DFT results

A nitrogen dopant on an oxygen site (NO) in anatase titanium(IV) oxide (C2v-symmetric defect, net charge -1) was studied in PBEsol at r²SCAN's lattice, where its average distance between the defect N atom and 3 neighboring Ti atoms equals 1.890 Å.